Computed values

Formula; Symmetry; Case; Functional; Remark; Result
CoSi2; -; open step along [11-2] on the (111) surface, fluorite structure, unreconstructed, terrace ending in a whole Si-Co-Si layer, one layer high, from the vicinal (375) surface with terraces 9.4 Å wide, second lowest-energy edge termination in PBEsol at midway chemical potentials, whose least coordinated atom is Si with 5 neighbours, stoichiometric, for the Si atom with 5 neighbours within 2.76 Å; DFT-PBEsol; -; "displacement u⊥ from the bulk lattice site (normal to the vicinal plane, positive outwards) -0.09 angstrom; mean bond-length relaxation (d − d_bulk)/d_bulk -2.1 %"
monoclinic HfO2, space group P21/c, with Si substituted on 6.25% of the cation sublattice; -; Hf30Si2O64 SQS supercell, one configuration, matched to the polar phase's (111) plane at -2% biaxial strain, own lowest-energy orientation; HSE06 on r²SCAN+rVV10 geometries; "not checked against measurements; the monoclinic phase is strongly distorted"; calculated band gap Eg (counting any defect levels) 6.14 eV
V_O near the a-SiO2/a-InGaZnO4 interface; -; 6.3 Å into the amorphous InGaZnO4 from interface 2, total charge 0, reaction: the O vacancy + H2 → 2 H on its cations; DFT-r2SCAN; "one path at one site in one model; not checked against measurements"; relative energy of the transition state (zero: separated neutral site and H2 gas molecule) 1.24 eV
cubic Cu (copper); No. 225; In_Cu at the (111) CTB; DFT-r2SCAN; not checked against measurements; segregation energy at the site closest to the fault plane (negative = bound) -0.045 eV
cyclo[C(CHCH2)CHCHCHCHCH](ads) + O(ads) → cyclo[C(CHCH)CHCHCHCHCH](ads) + OH(ads) on Ru(10-11); -; -; r²SCAN+rVV10//rev-vdW-DF2; the same calculation in rev-vdW-DF2 missed its lab check; activation barrier with respect to the separately adsorbed reactants 1.49 eV
bare TiSi2 (C54) (001); -; "reaction EtOH → C2H5O* + H* (by C-H scission, with further changes of bonds; EtOH = ethanol), cell footprint 1.57 nm², gas pressure set to 10 Pa"; transition-state theory on rev-vdW-DF2//r²SCAN+rVV10; "this method missed its lab check on sticking probabilities; assumes that the H is carried off; other bonds change too; the slab has a lower form; with estimated vibrations"; "common logarithm of the net per-site reaction rate in s⁻¹ at 150 °C, competition from other reactions ignored -0.3; common logarithm of the net per-site reaction rate in s⁻¹ at 250 °C, competition from other reactions ignored 0.5; common logarithm of the net per-site reaction rate in s⁻¹ at 350 °C, competition from other reactions ignored 0.6; common logarithm of the net per-site reaction rate in s⁻¹ at 450 °C, competition from other reactions ignored 0.7"
zinc-blende AlAs; F-43m; interstitial O, charge -2; DFT-PBEsol; -; "O-Al bond length (4 nearest Al atoms) 1.98 angstrom; spring constant along the O–Al axis for each of the 4 nearest Al atoms 1.7 eV/Å²; O-As bond length (6 nearest As atoms) 2.99 angstrom; spring constant along the O–As axis for each of the 6 nearest As atoms 2.3 eV/Å²"
cubic ZrN (zirconium nitride); No. 225; Cl interstitial, most stable site, Cl takes a site of N and pushes that atom out, Cl next to 4 N and 6 Zr, host N displaced off the lattice sites, Cl taken from Cl2 gas; RPBE on rescaled r²SCAN geometries; "not checked against measurements; the small cell strains the interstitial, raising its energy"; "solution energy E_sol excluding zero-point energy 6.63 eV; solution energy E_sol with r²SCAN ZPE 6.68 eV"
wurtzite GaN with Gd on 16.7% of the cation sites; -; (0001) film at +3% biaxial strain, one quasi-random Ga40Gd8N48 cell; HSE06 on r²SCAN+rVV10 geometries; "this method missed its lab check; 4f levels left out"; calculated band gap Eg (counting any defect levels) 2.65 eV
bcc W(110)/N/bcc W(110) junction with 7 N atoms per nm²; -; layers listed bottom to top, close-packed directions aligned; RPBE; "the same calculation in r2SCAN missed its lab check; an idealized interface"; W_sep at the weakest cut 3.45 J m⁻²
Pt(111) with 0.9×10¹⁴ F/cm² on its terrace; -; etch step *PtF2 + *F → PtF3(g) (the Pt is an adatom, and takes F from the terrace), 1.07 nm² surface cell; r²SCAN+rVV10; "not checked against measurements; its electronic state is in doubt"; energy of reaction to the adsorbed products, desorption energy not included -0.30 eV
amorphous 2:1:1 indium-gallium-zinc oxide; -; "O atom (bonded to 2 In and 2 Zn; to 1 In and 3 Zn without the defect; 3.00 Å from the defect) at interstitial H (charge -1; as H on metal; nearest metals Zn at 1.6 Å, Zn at 1.7 Å, In at 2.6 Å, Ga at 2.9 Å and Zn at 3.2 Å)"; HSE06 on r²SCAN geometries; "such values missed their lab check; a learned potential made the glass; usually not the lowest form at this charge; includes a lasting rearrangement of the glass; the sign means little, as η is near 1"; electric quadrupole coupling constant C_Q of the O-17 nucleus -1.93 MHz
amorphous In-Ga-Zn oxide (In:Ga:Zn = 1:1:4); -; "Zn atom (bonded to 4 O; to 5 O without the defect; 2.56 Å from the defect) at an O vacancy holding one H (charge -1; as H on metal; the missing O was bonded to 1 Ga and 3 Zn; nearest metals Ga at 1.7 Å, Zn at 2.0 Å, Zn at 2.5 Å, Zn at 2.6 Å and Zn at 3.3 Å)"; DFT-r2SCAN; "not checked against measurements; a learned potential made the glass; it may ionize in a larger cell; metals trap two of the electrons, and in HSE06 such forms are almost never as stable as charge +1; includes a lasting rearrangement of the glass; without the cell's charged background, about 0.2 eV higher per unit of positive charge; with the core hole its sign may differ"; "initial-state Zn 1s binding energy relative to the average for zinc in the defect-free film 0.21 eV; defect-induced initial-state shift in the Zn 1s binding energy of the same atom 0.20 eV"
elementary step Si2H6(ads) + Br(ads) → SiH3SiH2(ads) + HBr(ads) on the Si-terminated (10-12) surface of NbSi2; -; -; r²SCAN+rVV10//rev-vdW-DF2; the same calculation in rev-vdW-DF2 missed its lab check; activation barrier with respect to the separately adsorbed reactants 1.69 eV
pair of neutral Fe and Se atoms in vacuum; -; projectile: Se, target: Fe at rest, energy: lab frame, scattering: classical, potential: repulsive part, state: lowest found; scalar-relativistic r²SCAN; not checked against measurements; "nuclear stopping cross section at 241 eV 430 eV Å²; nuclear stopping cross section at 724 eV 816 eV Å²; nuclear stopping cross section at 2414 eV 1450 eV Å²; nuclear stopping cross section at 7242 eV 2180 eV Å²"
4H-silicon carbide; -; B on the C site adjacent to P on the C site, charge-state-specific ground-state geometry; DD-r²SCAN; not checked against measurements; "V_rel (q = 0) 16.7 Å³; rate of change of formation energy with (001) in-plane biaxial tensile strain at charge 0 -453 meV/%; strain derivative of the defect formation energy for uniaxial stress along [100] (tensile strain positive), charge state 0, minimum over defect orientations -183 meV/%; strain sensitivity of the defect formation energy under [100] uniaxial tensile stress, signed maximum over orientations (q = 0) -180 meV/%"
normal spinel magnesium aluminate; -; As interstitial; r²SCAN with HSE06 band edges; "a lower state may be missing; the host's gap may be too narrow"; "acceptor ionization energy (0/-) 5.18 eV; (0/-) charge transition level below the CBM 2.00 eV"
m-hafnium oxide; -; Bi on the Hf site, charge state -1; DFT-r2SCAN; "such values missed their lab check, which had only other elements; the frozen core may make Hf's shifts 10 to 20% too large"; "initial-state Hf 4f BE shift vs. pristine bulk (one atom, 3.3 Å from defect center) -0.23 eV; initial-state Hf 4f core-level binding energy shift relative to the pristine crystal, averaged over 3 atoms at 3.5 Å from the defect center (lower value of 2 inequivalent site types at that distance) -0.24 eV; average initial-state Hf 4f core-level shift (CLS, binding-energy scale) from pristine bulk for 2 atoms in the shell 3.5 Å from the defect center, higher in value of the shell's 2 environments -0.20 eV; initial-state Hf 4f BE shift vs. pristine bulk (one atom, 3.6 Å from defect center) -0.22 eV; initial-state Hf 4f BE shift vs. pristine bulk (one atom, 3.9 Å from defect center) -0.27 eV"
zinc blende Al0.67Sc0.33N with Mg on 12.5% of the cation sites and compensating vacancies on 4.17% of the N sites; -; stress-free, one quasi-random Al26Sc16Mg6N46 cell; HSE06 on r²SCAN+rVV10 geometries; not checked against measurements; "valence band offset relative to the wurtzite phase (anion-aligned) -0.32 eV; conduction band minimum relative to that of the wurtzite phase, anion-aligned -0.09 eV"
a-InZnO (In:Zn = 1:3); -; "O atom (bonded to 2 In and 2 Zn; 2.71 Å from the defect) at interstitial H (charge -1; as H on metal; nearest metals In at 2.0 Å, In at 2.1 Å, Zn at 2.4 Å, Zn at 2.6 Å and Zn at 2.7 Å)"; DFT-r2SCAN; "such values missed their lab check; a learned potential made the glass; usually not the lowest form at this charge"; "electric quadrupole coupling constant C_Q of the O-17 nucleus -1.35 MHz; asymmetry ηQ of the quadrupole coupling tensor 0.65"
orthorhombic Ni5Ga3 intermetallic; No. 65; with b the longer of the a and b axes; r²SCAN + Boltzmann transport; this method missed its lab check; "electron-phonon resistivity at 295 K along [100] 11.4 uOhm cm; ρb(295 K), phonon-limited 16.4 uOhm cm; electrical resistivity due to phonon scattering at 295 K, current along c 12.9 uOhm cm; direction-averaged phonon-limited resistivity at 295 K 13.2 uOhm cm"
α-quartz silica; No. 154; Ge on the Si site, net magnetization 0 μB (q = 0), 1 μB (q = -1); DFT-r2SCAN; the same atoms are lower as another defect; "mass-weighted atomic displacement between the relaxed 0 and -1 charge states 5.44 amu^½ Å; maximum ionic displacement between the 0 and -1 charge states 0.74 angstrom"
InGaZnO4 in the amorphous state; -; "O atom (bonded to 1 In, 1 Ga and 1 Zn; 2.74 Å from the defect) at interstitial H (charge -1; as H on metal; nearest metals In at 1.8 Å, Zn at 2.0 Å, In at 2.2 Å, In at 2.7 Å and Zn at 2.8 Å)"; HSE06 on r²SCAN geometries; "such values missed their lab check; a learned potential made the glass; usually not the lowest form at this charge"; electric quadrupole coupling constant C_Q of the O-17 nucleus 5.11 MHz
oxygen-deficient Al-doped rutile TiO2 (2 Ti-site Al and 1 O vacancy in 16 f.u.); -; min-energy config. found, (101) film, +2% biaxial strain, SG P1, ideal rutile axes, monodomain, 0 K, const. strain; r²SCAN+rVV10 with PBEsol's Born charges and ε∞; "this method missed its lab check; the rutile cell can't hold a distortion that may lower it; for one orientation of the dopants; seems to include a switch that may be irreversible; the cell is polar, so this may be a frozen ferroelectric's response; undoped rutile TiO2 comes out much too soft"; "relative permittivity normal to the film between −1 and +1 MV/cm 212; out-of-plane ΔP at 1 MV/cm (stiffer polarity) 10.24 μC cm⁻²; out-of-plane energy storage density at 1 MV/cm (stiffer polarity) 4.60 J/cm³"